According to r²SCAN + transition-state theory, V_O in a-In$_2$O$_3$ (remark: a learned potential made the glass; not checked against measurements) has a standard deviation among samples of the activation energy of the defect diffusivity D, charge +2, 100 to 400 °C of 0.26 eV. At the HISS + transition-state theory with r²SCAN prefactors level, oxygen vacancy (V_O) in amorphous indium zinc oxide with In:Zn = 5:1 (remark: a learned potential made the glass; not checked against measurements) shows a standard deviation among samples of the activation energy of the defect diffusivity D, charge +2, 100 to 400 °C of 0.30 eV. At the HISS + transition-state theory with r²SCAN prefactors level, an O vacancy in amorphous Ga-Zn oxide (Ga:Zn = 2:1) (remark: a learned potential made the glass; not checked against measurements) shows a standard deviation among samples of the activation energy of the defect diffusivity D, charge +2, 100 to 400 °C of 0.31 eV. At the HSE06 + transition-state theory with r²SCAN prefactors level, interstitial H in amorphous Ga2O3 (remark: a learned potential made the glass; the activation energy is too high, to judge by measurements) shows a standard deviation among samples of the activation energy of the defect diffusivity D, charge +1, 100 to 400 °C of 0.16 eV. According to r²SCAN + transition-state theory, hydrogen interstitial defect in amorphous In-Ga-Zn oxide of metal composition In:Ga:Zn = 1:2:1 (remark: a learned potential made the glass; the activation energy is too high, to judge by measurements) has a standard deviation among samples of the activation energy of the defect diffusivity D, charge +1, 100 to 400 °C of 0.17 eV. According to HISS + transition-state theory with r²SCAN prefactors, an O vacancy in amorphous In-Ga-Zn oxide (In:Ga:Zn = 4:2:3) (remark: a learned potential made the glass; not checked against measurements) has a standard deviation among samples of the activation energy of the defect diffusivity D, charge +2, 100 to 400 °C of 0.29 eV. At the HSE06 (relaxed in HSE06) + transition-state theory with r²SCAN prefactors level, hydrogen interstitial defect in amorphous In-Ga-Zn oxide of metal composition In:Ga:Zn = 2:1:1 (remark: a learned potential made the glass; the activation energy is too high, to judge by measurements) shows a standard deviation among samples of the activation energy of the defect diffusivity D, charge +1, 100 to 400 °C of 0.23 eV. At the DD-PBE0 + transition-state theory with r²SCAN prefactors level, oxygen vacancy in amorphous indium–gallium–zinc oxide (In:Ga:Zn atomic ratio 1:1:2) (remark: a learned potential made the glass; not checked against measurements) shows a standard deviation among samples of the activation energy of the defect diffusivity D, charge +2, 100 to 400 °C of 0.22 eV. According to HISS + transition-state theory with r²SCAN prefactors, hydrogen interstitial defect in amorphous In-Ga-Zn oxide of metal composition In:Ga:Zn = 3:1:2 (remark: a learned potential made the glass; the activation energy is too high, to judge by measurements) has a standard deviation among samples of the activation energy of the defect diffusivity D, charge +1, 100 to 400 °C of 0.19 eV. According to HSE06 (relaxed in HSE06) + transition-state theory with r²SCAN prefactors, interstitial H in amorphous In-Zn oxide (In:Zn = 1:5) (remark: a learned potential made the glass; the activation energy is too high, to judge by measurements) has a standard deviation among samples of the activation energy of the defect diffusivity D, charge +1, 100 to 400 °C of 0.14 eV.